DFT results

Q: What does PBEsol give for a N dopant on an O site (site 3 of 6) in MgZn5O6 (P3m1) (16.7% N doping)?
A: The length of lattice vector a is 3.230 Å, the unit cell dimension c is 15.98 Å, the average distance from the impurity site to the 4 nearest atoms is 2.014 Å and the ΔV/V (per-atom volumes) is 1.457 %.

Task: estimate the PBEsol result for a Cd dopant on an In site in InGaO3 (R3c) (12.5% Cd doping).
Answer: length of lattice vector a 5.275 Å, unit cell dimension c 13.81 Å, average distance from the impurity site to the 6 nearest atoms 2.259 Å and ΔV/V (per-atom volumes) 0.268 %

Task: estimate the PBE+D3(BJ) result for a Cl dopant on a Se site (site 1 of 4) in ordered W0.5Mo0.5SSe (P3m1) (25% Cl doping).
Answer: length of lattice vector a 3.185 Å, unit cell dimension c 25.11 Å, average distance from the impurity site to the 3 nearest atoms 2.581 Å and ΔV/V (per-atom volumes) -0.794 %

Q: What does PBEsol give for AgCu3Cl2Br2 (Pm)?
A: The length of lattice vector a is 6.487 Å, the b-axis length is 3.889 Å, the unit cell dimension c is 6.883 Å and the angle β between the conventional lattice vectors a and c is 90.72 degrees.

Task: estimate the r²SCAN result for a Hg dopant on a Ga site in zinc-blende gallium antimonide (F-43m) (1 in every 16 substituted).
Answer: length of lattice vector a 6.147 Å, average distance from the impurity site to the 4 nearest atoms 2.753 Å and ΔV/V (per-atom volumes) 0.862 %

Task: estimate the r²SCAN result for CrMnSb2 (Pnnm).
Answer: length of lattice vector a 6.008 Å, b-axis length 7.024 Å and unit cell dimension c 4.074 Å

Task: estimate the PBE result for FeCoNi (P3m1).
Answer: length of lattice vector a 2.501 Å, unit cell dimension c 6.204 Å, mass per unit volume 8.575 g/cm³, ⟨d_NN⟩ 2.501 Å and closest atom–atom distance 2.501 Å

Task: estimate the PBEsol result for a Ge dopant on a Si site in orthorhombic platinum silicide (6.25% Ge doping).
Answer: length of lattice vector a 5.590 Å, b-axis length 3.614 Å, unit cell dimension c 5.928 Å, average distance from the impurity site to the 8 nearest atoms 2.653 Å and ΔV/V (per-atom volumes) 0.556 %

In experiments on Se (P3121), a = 4.364, c = 4.959 Å (hexagonal, 299 K, X-ray diffraction).
Q: What does PBE+D3(BJ) give for selenium (Se) (P3_121)?
A: The length of lattice vector a is 4.065 Å and the unit cell dimension c is 5.133 Å.

Task: estimate the PBEsol result for CuAl5 (Cmmm).
Answer: length of lattice vector a 3.949 Å, b-axis length 11.77 Å and unit cell dimension c 3.944 Å

Task: estimate the rev-vdW-DF2 result for In substituting for Pb (site 3 of 4) in Pb2ZnO3 (P4mm) (12.5% In).
Answer: length of lattice vector a 4.005 Å, unit cell dimension c 13.34 Å, average distance from the impurity site to the 4 nearest atoms 2.230 Å and ΔV/V (per-atom volumes) -0.644 %

In experiments on TiSi (orthorhombic, Pnma), the density is 4.34 g/cm³ (printed as specific gravity).
Task: estimate the PBE result for titanium monosilicide (TiSi) (Cmmm).
Answer: length of lattice vector a 3.659 Å, b-axis length 4.193 Å, unit cell dimension c 3.812 Å, mass per unit volume 4.313 g/cm³, ⟨d_NN⟩ 2.642 Å and closest atom–atom distance 2.642 Å

Q: What does PBEsol give for a Sb dopant on a W site in ordered W0.5Mo0.5N (P6_3/mmc) (12.5% Sb doping)?
A: The length of lattice vector a is 2.861 Å, the unit cell dimension c is 11.47 Å, the average distance from the impurity site to the 6 nearest atoms is 2.301 Å and the ΔV/V (per-atom volumes) is 2.269 %.

Q: What does PBEsol give for TiPdSi2 (Pmc2_1)?
A: The length of lattice vector a is 3.728 Å, the b-axis length is 4.758 Å, the unit cell dimension c is 6.525 Å, the mass per unit volume is 6.039 g/cm³, the ⟨d_NN⟩ is 2.442 Å and the closest atom–atom distance is 2.436 Å.

Q: What does PBEsol give for a N dopant on an O site (4-fold site) in InCu7O4 (P2/m) (1 in every 8 substituted)?
A: The length of lattice vector a is 4.338 Å, the b-axis length is 5.727 Å, the unit cell dimension c is 6.667 Å, the average distance from the impurity site to the 4 nearest atoms is 1.808 Å and the ΔV/V (per-atom volumes) is -1.314 %.

Task: estimate the PBE result for Ga substituting for Pb (7-fold site) in SrCa2MgPb2 (Pmn21) (12.5% Ga).
Answer: length of lattice vector a 5.000 Å, b-axis length 8.182 Å, unit cell dimension c 10.02 Å, average distance from the impurity site to the 7 nearest atoms 3.104 Å and ΔV/V (per-atom volumes) -1.421 %